Within PBEsol, a neutral barium vacancy (site 1 of 3) in Ba4Ta2O9 in P6_3/m (cell size N_atoms = 30) is found to have a mean outward NN displacement Δr around the defect of 0.101 angstrom and a maximum host-atom displacement Δr_max of 0.227 angstrom.

A neutral silicon vacancy (site 3 of 3) in Ge3Si in Cm (cell size N_atoms = 36) was studied in PBE, where its mean outward NN displacement Δr around the defect equals -0.198 angstrom and its maximum host-atom displacement Δr_max equals 0.295 angstrom.

A neutral tellurium vacancy in Cd2SeTe in R3m (-1.2% biaxial strain in the (0001) plane (cubic {111}), 28-atom supercell) was studied in PBE, where its mean outward NN displacement Δr around the defect equals -0.374 angstrom and its maximum host-atom displacement Δr_max equals 0.770 angstrom.

A neutral Sn vacancy in Ni3Sn in P63/mmc (24-atom cell) was studied in PBE, where its mean outward NN displacement Δr around the defect equals -0.057 angstrom and its maximum host-atom displacement Δr_max equals 0.066 angstrom.

Within PBE, a neutral Mg vacancy in SrMgSeTe in R3m (28-atom cell) is found to have a mean outward NN displacement Δr around the defect of 0.169 angstrom and a maximum host-atom displacement Δr_max of 0.241 angstrom.

A neutral Te vacancy (site 6 of 9) in Bi2Sb4Te9 in P1 (30-atom cell) was studied in r2SCAN+D3(BJ), where its mean outward NN displacement Δr around the defect equals -0.140 angstrom and its maximum host-atom displacement Δr_max equals 0.729 angstrom.

Within PBE+D3(BJ), a neutral selenium vacancy (site 9 of 10) in Hf2Ta2TiSe10 in P3m1 (cell size N_atoms = 45) is found to have a mean outward NN displacement Δr around the defect of 0.371 angstrom and a maximum host-atom displacement Δr_max of 0.410 angstrom.

A neutral N vacancy (site 2 of 8) in GeSi2N4 in Pm (28-atom cell) was studied in LDA, where its mean outward NN displacement Δr around the defect equals -0.105 angstrom and its maximum host-atom displacement Δr_max equals 0.290 angstrom.

Within r2SCAN, a neutral magnesium vacancy (site 1 of 2) in MgZn2O3 in R3 (cell size N_atoms = 24) is found to have a mean outward NN displacement Δr around the defect of 0.215 angstrom and a maximum host-atom displacement Δr_max of 0.232 angstrom.

Within r2SCAN, a neutral carbon vacancy (site 1 of 6) in SnSi5C6 in Cm (cell size N_atoms = 36) is found to have a mean outward NN displacement Δr around the defect of -0.094 angstrom and a maximum host-atom displacement Δr_max of 0.274 angstrom.

Within r2SCAN+D3(BJ), a neutral tellurium vacancy (site 4 of 9) in BiSb5Te9 in P1 (cell size N_atoms = 30) is found to have a mean outward NN displacement Δr around the defect of -0.165 angstrom and a maximum host-atom displacement Δr_max of 0.517 angstrom.

Within PBEsol, a neutral Y-on-Ta antisite in M'-YTaO4 in P2/c (24-atom cell) is found to have a mean outward NN displacement Δr around the defect of 0.193 angstrom and a maximum host-atom displacement Δr_max of 0.353 angstrom.